PbZnSe2 (space group Pmn21) by DFT (PBEsol) (remark: without LO-TO splitting) → maximum zone-center phonon frequency (no LO-TO splitting) 221 cm⁻¹